First-principles data

- amorphous 1:4:1 indium-gallium-zinc oxide, Ga atom (with a share of the trapped electrons; neighbours O at 1.88, 1.92 and 2.06 Å; nearest metal Ga at 2.47 Å; 1.7 Å from the defect) at an O vacancy holding one H (charge -1; as H on metal; the missing O was bonded to 2 Ga and 1 Zn; nearest metals Ga at 1.3 Å, Ga at 1.7 Å, Zn at 2.1 Å, Ga at 3.0 Å and Ga at 3.5 Å): HSE06 on r2SCAN geometries (remark: such values missed their lab check; a learned potential made the glass; metals trap two of the electrons, and in HSE06 such forms are almost never as stable as charge +1) ⁷¹Ga quadrupolar coupling constant C_Q -31.6 MHz, quadrupole asymmetry parameter η 0.66
- amorphous ternary oxide containing indium and gallium in a mole ratio of 1 to 2, Ga atom (bonded to 4 O; 2.86 Å from the defect) at an O vacancy holding one H (charge -1; as H on metal; the missing O was bonded to 3 Ga; nearest metals Ga at 1.9 Å, Ga at 2.2 Å, Ga at 2.5 Å, Ga at 2.5 Å and Ga at 2.9 Å): LAK on r2SCAN geometries (remark: such values missed their lab check; a learned potential made the glass; metals trap two of the electrons, and in HSE06 such forms are almost never as stable as charge +1; includes a lasting rearrangement of the glass; the sign means little, as η is near 1) ⁷¹Ga quadrupolar coupling constant C_Q 18.5 MHz
- amorphous ternary oxide containing indium and gallium in a mole ratio of 2 to 1, Ga atom (neighbours O at 1.91, 1.92, 1.94 and 2.08 Å; H at 1.65 Å; nearest metal In at 3.15 Å; 1.65 Å from the defect) at an O vacancy holding one H (charge -1; as H on metal; the missing O was bonded to 1 In and 2 Ga; nearest metals Ga at 1.8 Å, Ga at 2.0 Å, In at 2.4 Å, Ga at 2.8 Å and In at 3.1 Å): HSE06 on r2SCAN geometries (remark: such values missed their lab check; a learned potential made the glass; it may ionize in a larger cell; metals trap two of the electrons, and in HSE06 such forms are almost never as stable as charge +1) ⁷¹Ga quadrupolar coupling constant C_Q 15.4 MHz, quadrupole asymmetry parameter η 0.82
- amorphous ternary oxide containing gallium and zinc in a mole ratio of 5 to 1, Ga atom (bonded to 4 O; 3.18 Å from the defect) at interstitial H (charge +1; as a hydroxyl; nearest metals Ga at 2.4 Å, Zn at 2.5 Å, Ga at 3.0 Å, Ga at 3.1 Å and Ga at 3.2 Å): DFT (r2SCAN) (remark: such values missed their lab check; a learned potential made the glass) ⁷¹Ga quadrupolar coupling constant C_Q 22.2 MHz, quadrupole asymmetry parameter η 0.36
- amorphous Ga-Zn oxide (Ga:Zn = 1:1), Ga atom (bonded to 4 O; 3.05 Å from the defect) at an O vacancy (charge 0; the missing O was bonded to 2 Ga and 1 Zn; nearest metals Ga at 1.7 Å, Zn at 1.9 Å, Ga at 2.9 Å, Ga at 3.0 Å and Ga at 3.6 Å): HSE06 on r2SCAN geometries (remark: such values missed their lab check; a learned potential made the glass; includes a lasting rearrangement of the glass) ⁷¹Ga quadrupolar coupling constant C_Q -19.5 MHz
- amorphous ternary oxide containing indium and gallium in a mole ratio of 1 to 5, Ga atom (bonded to 5 O; to 4 O without the defect; 2.87 Å from the defect) at interstitial H (charge +1; as a hydroxyl; nearest metals Ga at 2.3 Å, Ga at 2.5 Å, Ga at 2.6 Å, Ga at 2.7 Å and Ga at 2.9 Å): LAK on r2SCAN geometries (remark: such values missed their lab check; a learned potential made the glass) ⁷¹Ga quadrupolar coupling constant C_Q -17.7 MHz
- amorphous ternary oxide containing gallium and zinc in a mole ratio of 1 to 2, Ga atom (bonded to 4 O; 4.00 Å from the defect) at interstitial H (charge -1; as a hydroxyl; nearest metals Ga at 2.4 Å, Zn at 2.5 Å, Zn at 2.5 Å, Zn at 2.7 Å and Zn at 2.7 Å): HSE06 on r2SCAN geometries (remark: such values missed their lab check; a learned potential made the glass; metals trap two of the electrons, and in HSE06 such forms are almost never as stable as charge +1; includes a lasting rearrangement of the glass) ⁷¹Ga quadrupolar coupling constant C_Q -21.7 MHz
- amorphous 2:3:1 indium-gallium-zinc oxide, Ga atom (bonded to 4 O at 1.81 to 1.86 Å), quenched sample no. 3, free of defects: HSE06 on r2SCAN geometries (remark: such values missed their lab check; a learned potential made the glass) ⁷¹Ga quadrupolar coupling constant C_Q 23.9 MHz
- amorphous Ga2O3 (a-Ga2O3), Ga atom (with a share of the trapped electrons; neighbours O at 1.85, 1.87 and 1.90 Å; nearest metal Ga at 2.44 Å; 3.36 Å from the defect) at interstitial H (charge -1; as a hydroxyl; nearest metals Ga at 2.4 Å, Ga at 2.6 Å, Ga at 3.0 Å, Ga at 3.4 Å and Ga at 3.4 Å): LAK on r2SCAN geometries (remark: such values missed their lab check; a learned potential made the glass; metals trap two of the electrons; includes a lasting rearrangement of the glass) ⁷¹Ga quadrupolar coupling constant C_Q -24.1 MHz, quadrupole asymmetry parameter η 0.63
- amorphous In-Ga-Zn oxide (In:Ga:Zn = 1:3:2), Ga atom (bonded to 4 O at 1.82 to 1.86 Å) (the 2nd highest in coupling of 3 such), defect-free, quenched sample 8: HSE06 on r2SCAN geometries (remark: such values missed their lab check; a learned potential made the glass; the sign means little, as η is near 1) ⁷¹Ga quadrupolar coupling constant C_Q 13.9 MHz
- amorphous 1:2:1 indium-gallium-zinc oxide, Ga atom (bonded to 4 O; 3.84 Å from the defect) at an O vacancy holding one H (charge +1; as H on metal; the missing O was bonded to 2 In and 1 Ga; nearest metals Ga at 1.9 Å, In at 2.3 Å, In at 2.3 Å, Zn at 3.0 Å and In at 3.7 Å): DFT (r2SCAN) (remark: such values missed their lab check; a learned potential made the glass) ⁷¹Ga quadrupolar coupling constant C_Q 11.5 MHz, quadrupole asymmetry parameter η 0.59
- amorphous ternary oxide containing indium and gallium in a mole ratio of 3 to 1, Ga atom (neighbours O at 1.89, 1.90, 1.92, 2.10 and 2.19 Å; H at 1.88 Å; nearest metal Ga at 3.03 Å; 1.88 Å from the defect) at an O vacancy holding one H (charge -1; as H on metal; the missing O was bonded to 3 In and 1 Ga; nearest metals In at 1.9 Å, In at 2.0 Å, Ga at 2.1 Å, In at 2.7 Å and Ga at 3.7 Å): HSE06 on r2SCAN geometries (remark: such values missed their lab check; a learned potential made the glass; it may ionize in a larger cell; metals trap two of the electrons, and in HSE06 such forms are almost never as stable as charge +1) ⁷¹Ga quadrupolar coupling constant C_Q 14.1 MHz, quadrupole asymmetry parameter η 0.71
- amorphous 3:2:1 indium-gallium-zinc oxide, Ga atom (bonded to 5 O at 1.82 to 2.07 Å), quenched sample no. 8, free of defects: HSE06 on r2SCAN geometries (remark: such values missed their lab check; a learned potential made the glass) ⁷¹Ga quadrupolar coupling constant C_Q -18.0 MHz
- amorphous 1:3:6 indium-gallium-zinc oxide, Ga atom (bonded to 4 O at 1.78 to 1.95 Å), quenched sample no. 6, free of defects: HSE06 on r2SCAN geometries (remark: such values missed their lab check; a learned potential made the glass) ⁷¹Ga quadrupolar coupling constant C_Q -31.2 MHz
- amorphous ternary oxide containing gallium and zinc in a mole ratio of 2 to 1, Ga atom (bonded to 5 O; to 4 O without the defect; 2.55 Å from the defect) at interstitial H (charge +1; as a hydroxyl; nearest metals Zn at 2.4 Å, Zn at 2.5 Å, Ga at 2.6 Å, Zn at 2.7 Å and Ga at 3.0 Å): DFT (r2SCAN) (remark: such values missed their lab check; a learned potential made the glass; includes a lasting rearrangement of the glass) ⁷¹Ga quadrupolar coupling constant C_Q -15.9 MHz, quadrupole asymmetry parameter η 0.62
- amorphous InGaZnO4, Ga atom (bonded to 6 O; 3.54 Å from the defect) at an O vacancy with one H 2.6 Å away (charge -1; as H on metal; the missing O was bonded to 1 In, 1 Ga and 1 Zn; the metals nearest to the vacant site are In at 1.5 Å, Ga at 1.6 Å, Ga at 2.6 Å, Ga at 3.5 Å and Ga at 3.6 Å): DFT (r2SCAN) (remark: such values missed their lab check; a learned potential made the glass; the structure isn't a minimum in HSE06; metals trap two of the electrons, and in HSE06 such forms are almost never as stable as charge +1) ⁷¹Ga quadrupolar coupling constant C_Q 6.8 MHz, quadrupole asymmetry parameter η 0.55